Relaxed structures from a DFT study of N on C's site next to N on C's site in SiC (P63mc)

They can include metastable forms and reference structures, such as a clean host or a free molecule. Learned potentials proposed many of the starting structures, and made any amorphous part.

A periodic cell (C198N2Si200, charge +2), relaxed in HSE06:
400
Lattice="15.3642 0 0 -7.6821 13.3058 0 0 0 20.1129" pbc="T T T"
C -0.001 0.001 1.884
C 3.073 0.002 1.887
C 6.145 0.003 1.887
C 9.219 0.001 1.885
C 12.291 0.001 1.884
C -1.537 2.661 1.884
C 1.535 2.661 1.884
C 4.609 2.67 1.908
C 7.683 2.662 1.886
C 10.755 2.661 1.884
C -3.073 5.322 1.885
C 0.001 5.322 1.886
C 3.077 5.319 1.905
C 6.139 5.327 1.929
C 9.218 5.322 1.886
C -1.536 7.983 1.886
C 1.539 7.982 1.888
C 4.615 7.982 1.905
C 7.674 7.979 1.908
C 10.753 7.983 1.887
C -3.073 10.645 1.886
C 0.001 10.645 1.886
C 3.074 10.644 1.886
C 6.145 10.647 1.884
C 9.217 10.644 1.887
Si -0.005 1.773 2.511
Si 3.063 1.771 2.508
Si 6.153 1.771 2.508
Si 9.224 1.772 2.51
Si 12.292 1.774 2.511
Si -1.538 4.433 2.511
Si 1.527 4.429 2.507
Si 4.602 4.434 2.486
Si 7.695 4.428 2.505
Si 10.759 4.432 2.51
Si -3.072 7.095 2.511
Si -0.002 7.096 2.511
Si 3.068 7.099 2.505
Si 6.144 7.104 2.486
Si 9.225 7.092 2.508
Si -4.609 9.759 2.512
Si -1.536 9.758 2.512
Si 1.536 9.76 2.511
Si 4.61 9.77 2.507
Si 7.68 9.768 2.508
Si -6.149 12.421 2.511
Si -3.073 12.418 2.512
Si 0.002 12.419 2.511
Si 3.074 12.421 2.511
Si 6.145 12.424 2.511
C 0 1.775 4.404
C 3.078 1.796 4.402
C 6.141 1.796 4.402
C 9.216 1.78 4.404
C 12.291 1.775 4.404
C -1.532 4.435 4.404
C 1.557 4.431 4.402
C 10.749 4.435 4.404
N 4.62 4.461 4.402
C 7.657 4.45 4.399
C -3.077 7.095 4.404
C 0.008 7.094 4.404
C 3.107 7.077 4.401
N 6.129 7.075 4.402
C 9.198 7.09 4.402
C 4.624 9.743 4.402
C 7.666 9.743 4.402
C -4.613 9.757 4.405
C -1.536 9.758 4.405
C 1.543 9.753 4.404
C -6.148 12.42 4.404
C -3.074 12.422 4.405
C -0.001 12.424 4.404
C 3.076 12.416 4.404
C 6.145 12.418 4.404
Si -0.002 0.001 5.03
Si 9.219 0 5.029
Si 12.291 0.002 5.029
Si 4.61 2.631 5.036
Si 1.528 2.657 5.035
Si 7.686 2.658 5.035
Si 10.757 2.66 5.03
Si 13.826 2.661 5.029
Si -3.072 5.322 5.029
Si -0.001 5.324 5.03
Si 3.048 5.33 5.039
Si 6.158 5.316 5.03
Si 9.224 5.321 5.035
Si -4.607 7.987 5.029
Si -1.537 7.985 5.028
Si 1.534 7.985 5.031
Si 4.59 8.002 5.039
Si 7.709 7.998 5.036
Si -6.142 10.645 5.03
Si -3.072 10.644 5.028
Si -0.001 10.645 5.028
Si 3.071 10.645 5.03
Si 6.145 10.655 5.035
Si -4.607 13.303 5.03
Si -1.538 13.303 5.029
C -0.001 0.001 6.913
C 3.072 0.004 6.91
C 6.145 0.004 6.91
C 9.219 0.001 6.912
C 12.291 0.001 6.913
C -1.537 2.661 6.913
C 1.535 2.661 6.913
C 4.608 2.679 6.896
C 7.682 2.665 6.911
C 10.755 2.662 6.913
C -3.074 5.322 6.912
C 0.002 5.321 6.911
C 3.084 5.315 6.898
C 6.129 5.332 6.878
C 9.215 5.321 6.911
C -1.536 7.983 6.911
C 1.541 7.981 6.909
C 4.622 7.978 6.898
C 7.666 7.976 6.896
C 10.752 7.982 6.91
C -3.074 10.645 6.911
C 0.001 10.645 6.911
C 3.075 10.644 6.911
C 6.145 10.647 6.913
C 9.215 10.644 6.91
Si 1.533 0.885 7.547
Si 4.609 0.884 7.54
Si 7.684 0.885 7.546
Si 10.756 0.887 7.546
Si 13.826 0.888 7.547
Si -0.005 3.547 7.547
Si 3.064 3.543 7.549
Si 6.15 3.545 7.541
Si 9.223 3.546 7.548
Si 12.292 3.548 7.546
Si -1.538 6.21 7.545
Si 1.531 6.21 7.542
Si 4.602 6.214 7.55
Si 7.688 6.208 7.541
Si 10.758 6.209 7.546
Si -3.072 8.871 7.544
Si -0.002 8.872 7.544
Si 3.07 8.876 7.542
Si 6.146 8.881 7.549
Si 9.222 8.873 7.54
Si -4.608 11.531 7.544
Si -1.537 11.531 7.544
Si 1.535 11.533 7.545
Si 4.608 11.537 7.547
Si 7.682 11.536 7.547
C 1.536 0.888 9.434
C 4.609 0.893 9.427
C 7.682 0.889 9.432
C 10.755 0.888 9.434
C 13.827 0.888 9.435
C -0.001 3.548 9.434
C 3.073 3.549 9.431
C 9.218 3.549 9.433
C 12.291 3.549 9.434
C 6.144 3.554 9.424
C -1.536 6.209 9.433
C 1.54 6.207 9.428
C 4.609 6.21 9.428
C 7.676 6.208 9.424
C 10.753 6.209 9.432
C -3.074 8.871 9.432
C 0.001 8.87 9.431
C 3.077 8.869 9.428
C 6.145 8.871 9.431
C 9.213 8.868 9.427
C -4.61 11.533 9.432
C -1.537 11.533 9.432
C 1.537 11.532 9.433
C 4.609 11.533 9.434
C 7.681 11.532 9.434
Si -0.002 0.001 10.059
Si 3.071 0.001 10.056
Si 6.146 0.001 10.056
Si 9.219 0 10.058
Si 12.291 0.002 10.059
Si -1.538 2.661 10.059
Si 1.533 2.66 10.059
Si 4.608 2.663 10.057
Si 7.683 2.662 10.057
Si 10.756 2.661 10.059
Si -3.073 5.322 10.058
Si -0.001 5.321 10.057
Si 3.071 5.322 10.059
Si 6.144 5.323 10.059
Si 9.219 5.321 10.057
Si -4.61 7.983 10.056
Si -1.537 7.984 10.057
Si 1.537 7.984 10.055
Si 4.609 7.986 10.059
Si 7.68 7.984 10.057
Si -6.147 10.646 10.056
Si -3.073 10.645 10.057
Si 0 10.645 10.057
Si 3.073 10.647 10.057
Si 6.145 10.648 10.059
C 0 0 11.942
C 3.073 0.001 11.94
C 6.144 0.001 11.94
C 9.217 0.001 11.941
C 12.291 0 11.942
C -1.537 2.662 11.942
C 1.537 2.662 11.942
C 4.61 2.663 11.939
C 7.68 2.663 11.939
C 10.754 2.662 11.942
C -3.074 5.323 11.941
C 0.001 5.323 11.94
C 3.073 5.323 11.94
C 6.145 5.323 11.94
C 9.216 5.324 11.939
C -4.611 7.984 11.94
C -1.537 7.984 11.941
C 1.537 7.983 11.939
C 4.609 7.983 11.94
C 7.681 7.983 11.939
C -6.146 10.644 11.94
C -3.073 10.645 11.941
C -0.001 10.645 11.941
C 3.072 10.644 11.94
C 6.145 10.644 11.942
Si -0.001 1.775 12.572
Si 3.073 1.774 12.571
Si 6.145 1.774 12.571
Si 9.218 1.775 12.571
Si 12.291 1.775 12.572
Si -1.537 4.436 12.571
Si 1.535 4.436 12.572
Si 4.609 4.436 12.572
Si 7.682 4.436 12.571
Si 10.754 4.436 12.571
Si -3.073 7.097 12.571
Si -0.001 7.097 12.571
Si 3.072 7.097 12.572
Si 6.145 7.097 12.572
Si 9.218 7.097 12.571
Si -4.609 9.758 12.571
Si -1.537 9.758 12.571
Si 1.535 9.758 12.571
Si 4.609 9.759 12.572
Si 7.682 9.758 12.571
Si -6.146 12.419 12.571
Si -3.073 12.419 12.571
Si -0.001 12.419 12.571
Si 3.072 12.419 12.571
Si 6.145 12.419 12.572
C 0 1.775 14.463
C 3.073 1.775 14.463
C 6.145 1.775 14.463
C 9.217 1.775 14.463
C 12.291 1.775 14.463
C -1.536 4.437 14.463
C 1.537 4.436 14.463
C 4.609 4.436 14.464
C 7.681 4.436 14.463
C 10.754 4.437 14.463
C -3.074 7.098 14.462
C 0 7.097 14.463
C 3.073 7.097 14.463
C 6.145 7.097 14.464
C 9.218 7.097 14.463
C -4.61 9.758 14.462
C -1.537 9.758 14.462
C 1.536 9.757 14.463
C 4.609 9.757 14.463
C 7.682 9.757 14.463
C -6.145 12.419 14.463
C -3.073 12.419 14.462
C -0.001 12.419 14.462
C 3.072 12.419 14.463
C 6.145 12.419 14.463
Si 0 0 15.082
Si 3.073 0 15.083
Si 6.145 0 15.083
Si 9.217 0 15.082
Si 12.291 0 15.082
Si -1.537 2.662 15.082
Si 1.536 2.662 15.083
Si 4.609 2.661 15.084
Si 7.681 2.662 15.083
Si 10.754 2.662 15.082
Si -3.073 5.324 15.082
Si 0 5.324 15.083
Si 3.072 5.323 15.083
Si 6.145 5.323 15.084
Si 9.218 5.323 15.083
Si -4.61 7.985 15.083
Si -1.537 7.985 15.083
Si 1.536 7.984 15.084
Si 4.609 7.984 15.083
Si 7.682 7.984 15.084
Si -6.145 10.645 15.083
Si -3.073 10.645 15.083
Si -0.001 10.645 15.083
Si 3.072 10.645 15.083
Si 6.145 10.645 15.083
C 0 0 16.97
C 3.073 0.001 16.972
C 6.145 0.001 16.972
C 9.218 0 16.97
C 12.291 0 16.969
C -1.537 2.662 16.969
C 1.537 2.662 16.971
C 4.61 2.663 16.974
C 7.681 2.663 16.973
C 10.754 2.662 16.97
C -3.073 5.323 16.97
C 0 5.323 16.972
C 3.073 5.323 16.974
C 6.145 5.323 16.975
C 9.217 5.323 16.973
C -4.611 7.984 16.972
C -1.537 7.984 16.971
C 1.537 7.983 16.974
C 4.609 7.983 16.974
C 7.681 7.983 16.974
C -6.146 10.644 16.972
C -3.073 10.645 16.971
C 0 10.645 16.971
C 3.072 10.644 16.972
C 6.145 10.645 16.971
Si 1.536 0.887 17.595
Si 4.609 0.888 17.598
Si 7.682 0.887 17.596
Si 10.755 0.887 17.595
Si 13.827 0.888 17.595
Si -0.001 3.548 17.595
Si 3.072 3.548 17.596
Si 6.145 3.55 17.598
Si 9.219 3.548 17.595
Si 12.291 3.549 17.595
Si -1.537 6.21 17.596
Si 1.536 6.209 17.598
Si 4.609 6.21 17.596
Si 7.681 6.209 17.598
Si 10.755 6.21 17.596
Si -3.073 8.871 17.597
Si -0.001 8.871 17.597
Si 3.073 8.871 17.598
Si 6.146 8.872 17.596
Si 9.218 8.871 17.598
Si -4.609 11.532 17.597
Si -1.537 11.532 17.597
Si 1.536 11.532 17.596
Si 4.609 11.533 17.595
Si 7.682 11.533 17.595
C 1.536 0.887 19.491
C 4.609 0.891 19.499
C 7.682 0.888 19.492
C 10.755 0.887 19.49
C 13.827 0.888 19.489
C -0.001 3.548 19.49
C 3.072 3.549 19.495
C 9.218 3.549 19.491
C 12.291 3.549 19.49
C 6.145 3.552 19.503
C -1.536 6.21 19.491
C 1.539 6.208 19.498
C 4.609 6.21 19.5
C 7.679 6.208 19.503
C 10.754 6.21 19.492
C -3.074 8.871 19.492
C 0.001 8.87 19.493
C 3.075 8.87 19.498
C 6.145 8.871 19.495
C 9.215 8.869 19.499
C -4.61 11.532 19.493
C -1.537 11.533 19.492
C 1.536 11.532 19.491
C 4.609 11.533 19.49
C 7.682 11.532 19.491
Si -0.002 0.001 20.107
Si 3.07 0 20.109
Si 6.147 0 20.109
Si 9.22 0 20.108
Si 12.291 0.002 20.107
Si 1.532 2.659 20.105
Si 4.607 2.664 20.108
Si 7.686 2.659 20.106
Si 10.757 2.66 20.107
Si 13.826 2.661 20.107
Si -3.072 5.321 20.108
Si -0.003 5.321 20.108
Si 3.072 5.32 20.106
Si 6.142 5.324 20.107
Si 9.222 5.32 20.106
Si -4.608 7.983 20.109
Si -1.537 7.983 20.109
Si 1.535 7.984 20.109
Si 4.611 7.986 20.106
Si 7.679 7.984 20.108
Si -6.147 10.647 20.109
Si -3.073 10.645 20.109
Si 0 10.645 20.109
Si 3.073 10.648 20.108
Si 6.145 10.65 20.105

A periodic cell (C198N2Si200), relaxed in HSE06:
400
Lattice="15.3642 0 0 -7.6821 13.3058 0 0 0 20.1129" pbc="T T T"
Si 0 0 -0.002
Si 3.073 0 -0.001
Si 6.146 0.001 -0.001
Si 9.218 0.001 -0.001
Si 12.291 0 -0.001
Si 4.611 2.662 -0.002
Si 7.682 2.662 -0.002
Si 10.753 2.662 -0.002
Si 0 5.322 -0.001
Si 6.148 5.322 -0.002
Si 9.216 5.322 -0.002
Si -1.537 7.983 -0.001
Si 1.537 7.983 -0.001
Si 7.682 7.983 -0.002
Si -6.146 10.645 -0.001
Si -3.073 10.645 -0.001
Si 0 10.645 -0.001
Si 3.073 10.645 -0.001
Si 6.146 10.645 -0.001
C 0 0 1.885
C 3.074 -0.001 1.885
C 6.147 0 1.886
C 9.218 0 1.886
C 12.29 -0.001 1.885
C -1.537 2.661 1.884
C 1.537 2.661 1.884
C 4.611 2.66 1.886
C 7.682 2.66 1.886
C 10.753 2.66 1.886
C 0 5.321 1.885
C 3.074 5.321 1.884
C 6.148 5.32 1.887
C 9.216 5.32 1.887
C 12.29 5.321 1.884
C -1.537 7.982 1.885
C 1.537 7.982 1.885
C 4.61 7.982 1.885
C 7.682 7.982 1.885
C 10.754 7.982 1.885
C -6.146 10.645 1.885
C -3.073 10.644 1.886
C 0 10.644 1.886
C 3.073 10.644 1.886
C 6.146 10.645 1.885
Si 0 1.774 2.513
Si 3.073 1.774 2.513
Si 6.147 1.773 2.518
Si 9.217 1.773 2.518
Si 12.291 1.774 2.513
Si -1.537 4.435 2.513
Si 1.537 4.435 2.513
Si 4.61 4.435 2.515
Si 7.682 4.431 2.522
Si 10.754 4.435 2.515
Si -3.074 7.095 2.514
Si 0 7.095 2.514
Si 3.074 7.095 2.514
Si 6.146 7.094 2.516
Si 9.218 7.094 2.515
Si -4.61 9.756 2.513
Si -1.537 9.756 2.514
Si 1.537 9.756 2.514
Si 4.61 9.756 2.513
Si 7.682 9.757 2.513
Si -6.146 12.418 2.514
Si -3.072 12.418 2.515
Si 0 12.418 2.515
Si 3.072 12.418 2.515
Si 6.146 12.418 2.514
C 0 1.774 4.406
C 3.073 1.773 4.405
C 6.147 1.771 4.413
C 9.217 1.771 4.413
C 12.291 1.773 4.405
C -1.537 4.435 4.406
C 1.537 4.435 4.406
C 4.61 4.434 4.407
C 7.682 4.425 4.42
C 10.754 4.434 4.407
C -3.074 7.094 4.406
C 0 7.095 4.405
C 3.074 7.094 4.406
C 6.147 7.092 4.408
C 9.217 7.092 4.408
C -4.61 9.756 4.405
C -1.537 9.755 4.405
C 1.537 9.755 4.405
C 4.61 9.756 4.405
C 7.682 9.757 4.405
C -6.146 12.418 4.406
C -3.071 12.418 4.41
C 0 12.416 4.409
C 3.071 12.418 4.41
C 6.145 12.418 4.406
Si 0 0 5.027
Si 3.073 -0.001 5.027
Si 12.291 -0.001 5.027
Si 7.682 2.649 5.049
Si -1.537 2.661 5.027
Si 1.537 2.661 5.027
Si 4.609 2.66 5.027
Si 10.756 2.66 5.027
Si 0 5.321 5.027
Si 3.074 5.321 5.029
Si 6.146 5.318 5.036
Si 9.218 5.318 5.036
Si 12.29 5.321 5.029
Si -1.537 7.98 5.027
Si 1.537 7.98 5.027
Si 4.611 7.981 5.028
Si 7.682 7.982 5.028
Si 10.753 7.981 5.028
Si -6.146 10.643 5.027
Si -3.074 10.641 5.026
Si 0 10.64 5.026
Si 3.074 10.641 5.026
Si 6.146 10.643 5.027
Si -1.534 13.303 5.033
Si 1.534 13.303 5.033
C 0 0.001 6.914
C 3.074 -0.001 6.914
C 12.29 -0.001 6.914
C -1.538 2.661 6.913
C 1.537 2.661 6.913
C 4.61 2.659 6.911
C 10.754 2.659 6.911
C 0 5.32 6.913
C 3.075 5.32 6.915
C 6.148 5.315 6.923
C 9.216 5.315 6.923
C 12.289 5.32 6.915
C -1.538 7.98 6.912
C 1.537 7.98 6.912
C 4.611 7.981 6.912
C 7.682 7.984 6.912
C 10.753 7.981 6.912
C -6.146 10.645 6.913
C -3.074 10.64 6.912
C 0 10.638 6.912
C 3.074 10.64 6.912
C 6.146 10.645 6.913
C -1.533 13.301 6.926
C 1.533 13.301 6.926
C 7.682 2.635 6.956
Si 1.538 0.888 7.541
Si 4.611 0.887 7.538
Si 10.753 0.887 7.538
Si 13.826 0.888 7.541
Si 0 3.547 7.542
Si 3.075 3.547 7.544
Si 12.289 3.547 7.544
Si -1.538 6.206 7.543
Si 1.538 6.206 7.543
Si -3.075 8.866 7.542
Si 0 8.863 7.541
Si 3.075 8.866 7.542
Si 6.146 8.87 7.543
Si 9.218 8.87 7.543
Si -4.609 11.53 7.541
Si -1.538 11.52 7.542
Si 1.538 11.52 7.542
Si 4.609 11.53 7.541
Si 7.682 11.532 7.542
Si 7.682 0.859 7.579
Si 6.145 3.538 7.555
Si 9.219 3.538 7.555
Si 4.611 6.209 7.551
Si 7.682 6.212 7.551
Si 10.753 6.209 7.551
N 7.682 0.696 9.373
C 1.545 0.888 9.434
C 4.641 0.886 9.43
C 10.723 0.886 9.43
C 13.819 0.888 9.434
C 0 3.545 9.435
C 3.076 3.545 9.437
C 12.288 3.545 9.437
C 6.103 3.558 9.435
C 9.261 3.558 9.435
C -1.537 6.205 9.434
C 1.537 6.205 9.434
C 4.607 6.223 9.437
C 7.682 6.232 9.437
C 10.757 6.223 9.437
C -3.071 8.871 9.433
C 0 8.861 9.432
C 3.071 8.871 9.433
C 6.144 8.879 9.435
C 9.22 8.879 9.435
C -4.606 11.534 9.433
C -1.538 11.517 9.433
C 1.538 11.517 9.433
C 4.606 11.534 9.433
C 7.682 11.536 9.434
Si -1.508 13.289 10.025
Si 1.508 13.289 10.025
Si 0 0.003 10.054
Si 3.087 0 10.052
Si 12.277 0 10.052
Si -1.539 2.663 10.055
Si 1.539 2.663 10.055
Si 4.611 2.659 10.057
Si 10.753 2.659 10.057
Si 0 5.321 10.055
Si 3.08 5.326 10.055
Si 6.155 5.34 10.089
Si 9.209 5.34 10.089
Si 12.285 5.326 10.055
Si -4.608 7.99 10.056
Si -1.538 7.979 10.054
Si 1.538 7.979 10.054
Si 4.607 7.99 10.056
Si 7.682 7.996 10.059
Si -6.145 10.65 10.055
Si -3.074 10.64 10.054
Si 0 10.631 10.052
Si 3.074 10.64 10.054
Si 6.144 10.65 10.055
Si 7.682 3.266 10.332
C 0 0.007 11.94
C 3.08 0.007 11.938
C 6.165 0 11.912
C 9.199 0 11.912
C 12.284 0.007 11.938
C 1.544 2.664 11.942
C 4.646 2.667 11.944
C 10.719 2.667 11.944
C 13.82 2.664 11.942
C -3.067 5.323 11.942
C 0 5.322 11.941
C 3.066 5.323 11.942
C -4.602 8.006 11.943
C -1.537 7.982 11.941
C 1.536 7.982 11.941
C 4.601 8.006 11.943
C 7.682 7.997 11.947
C 0 10.638 11.939
C -6.144 10.656 11.942
C -3.068 10.65 11.939
C 3.068 10.65 11.939
C 6.144 10.656 11.942
N 7.682 2.519 12.028
C 6.085 5.38 11.967
C 9.279 5.38 11.967
Si 7.682 4.504 12.397
Si 6.143 1.735 12.585
Si 9.221 1.735 12.585
Si 0 1.778 12.57
Si 3.084 1.778 12.571
Si 12.28 1.778 12.571
Si -1.536 4.439 12.57
Si 1.535 4.439 12.57
Si 4.602 4.454 12.581
Si 10.762 4.454 12.581
Si -3.076 7.1 12.57
Si 0 7.096 12.569
Si 3.076 7.1 12.57
Si 6.132 7.128 12.586
Si 9.232 7.128 12.586
Si -4.606 9.771 12.57
Si -1.537 9.754 12.569
Si 1.537 9.754 12.569
Si 4.606 9.771 12.57
Si 7.682 9.769 12.571
Si -6.144 12.427 12.568
Si -3.068 12.42 12.556
Si 0 12.407 12.567
Si 3.068 12.42 12.556
Si 6.144 12.427 12.568
C 7.682 4.428 14.38
C 0 1.778 14.461
C 3.075 1.777 14.461
C 6.149 1.771 14.455
C 9.215 1.771 14.455
C 12.289 1.777 14.461
C -1.537 4.438 14.462
C 1.536 4.438 14.462
C 4.606 4.435 14.466
C 10.758 4.435 14.466
C -3.075 7.099 14.463
C 0 7.098 14.462
C 3.075 7.099 14.463
C 6.147 7.109 14.471
C 9.217 7.109 14.471
C -4.608 9.764 14.462
C -1.537 9.758 14.461
C 1.536 9.758 14.461
C 4.608 9.764 14.462
C 7.682 9.767 14.464
C -6.144 12.425 14.46
C -3.067 12.423 14.452
C 0 12.417 14.457
C 3.067 12.423 14.452
C 6.144 12.425 14.46
Si 0 0.004 15.082
Si 3.076 0.003 15.08
Si 12.289 0.003 15.08
Si -1.537 2.665 15.082
Si 1.537 2.665 15.082
Si 4.609 2.665 15.083
Si 7.682 2.68 15.063
Si 10.755 2.665 15.083
Si -3.073 5.325 15.085
Si 0 5.324 15.084
Si 3.073 5.325 15.085
Si 6.159 5.319 15.055
Si 9.205 5.319 15.055
Si -4.61 7.989 15.086
Si -1.537 7.983 15.083
Si 1.537 7.983 15.083
Si 4.61 7.989 15.086
Si 7.682 7.993 15.09
Si -3.072 10.647 15.081
Si 0 10.642 15.083
Si 3.071 10.647 15.081
Si -6.145 10.65 15.083
Si 6.145 10.65 15.083
Si -1.534 13.303 15.084
Si 1.534 13.303 15.084
C 0 0.002 16.968
C 3.075 0.001 16.967
C 6.147 0.001 16.968
C 9.218 0.001 16.968
C 12.289 0.001 16.967
C -1.537 2.662 16.968
C 1.537 2.662 16.968
C 4.612 2.661 16.968
C 7.682 2.666 16.955
C 10.752 2.661 16.968
C -3.073 5.324 16.97
C 0 5.324 16.97
C 3.073 5.324 16.97
C 6.151 5.322 16.954
C 9.213 5.322 16.954
C -4.609 7.987 16.971
C -1.537 7.985 16.97
C 1.536 7.985 16.97
C 4.609 7.987 16.971
C 7.682 7.989 16.974
C -6.145 10.648 16.97
C -3.072 10.647 16.968
C 0 10.646 16.969
C 3.072 10.647 16.968
C 6.145 10.648 16.97
Si 1.537 0.888 17.597
Si 4.61 0.888 17.598
Si 7.682 0.892 17.593
Si 10.754 0.888 17.598
Si 13.827 0.888 17.597
Si 0 3.549 17.598
Si 3.074 3.549 17.597
Si 12.29 3.549 17.597
Si 6.148 3.552 17.592
Si 9.216 3.552 17.592
Si -1.537 6.21 17.599
Si 1.537 6.21 17.599
Si 4.614 6.209 17.592
Si 7.682 6.21 17.592
Si 10.75 6.209 17.592
Si -3.073 8.872 17.599
Si 0 8.871 17.598
Si 3.073 8.872 17.599
Si 6.145 8.873 17.6
Si 9.219 8.873 17.6
Si -4.609 11.533 17.598
Si -1.536 11.532 17.598
Si 1.536 11.532 17.598
Si 4.609 11.533 17.598
Si 7.682 11.534 17.598
C 1.537 0.887 19.489
C 4.61 0.887 19.49
C 7.682 0.889 19.487
C 10.754 0.887 19.49
C 13.827 0.887 19.489
C 0 3.548 19.49
C 3.074 3.548 19.489
C 6.147 3.549 19.486
C 9.217 3.549 19.486
C 12.29 3.548 19.489
C -1.537 6.209 19.491
C 1.537 6.209 19.491
C 4.612 6.209 19.487
C 7.682 6.21 19.487
C 10.752 6.209 19.487
C -3.073 8.871 19.491
C 0 8.871 19.49
C 3.073 8.871 19.491
C 6.145 8.872 19.491
C 9.219 8.872 19.491
C -4.609 11.532 19.49
C -1.536 11.533 19.49
C 1.536 11.533 19.49
C 4.609 11.532 19.49
C 7.682 11.533 19.49
Si -1.537 2.661 20.111
Si 1.537 2.661 20.111
Si 3.075 5.322 20.11
Si 12.289 5.322 20.11
Si -4.61 7.983 20.111
Si 4.61 7.983 20.111
